According to DFT-r2SCAN, zinc-blende BeO has a highest phonon frequency at q = 0 for the cell used in the calculation of 934.7 cm⁻¹.
At the MACE-MPA-0 (machine-learned potential) level, Ru3ZnGe2 (P4/mmm, No. 123) shows a highest phonon frequency at q = 0 for the cell used in the calculation of 230.9 cm⁻¹.
According to SevenNet-0 (machine-learned potential), BiSbNb2O8 (Cm, No. 8) has a highest phonon frequency at q = 0 for the cell used in the calculation of 836.8 cm⁻¹.
At the rVV10 level, CdO (Pnma, No. 62) (in the unit cell of HgO) shows a highest phonon frequency at q = 0 for the cell used in the calculation of 512.8 cm⁻¹.
At the SevenNet-l3i5 (machine-learned potential) level, BaZrAu2Ga2 (Amm2, No. 38) shows a highest phonon frequency at q = 0 for the cell used in the calculation of 176.1 cm⁻¹.
According to DFT-PBEsol, ordered Zn0.5Hg0.5Se (Cmmm, No. 65) has a highest phonon frequency at q = 0 for the cell used in the calculation of 216.4 cm⁻¹ and an enthalpy of mixing ΔH_mix from the P42/mnm end members HgSe and ZnSe of 15.47 meV atom⁻¹.
According to r2SCAN+D3(BJ), Sb2S2Te (Cm, No. 8) has a highest phonon frequency at q = 0 for the cell used in the calculation of 252.5 cm⁻¹.
According to DFT-PBEsol, NaIO3 (R3c) has a highest phonon frequency at q = 0 for the cell used in the calculation of 757.3 cm⁻¹.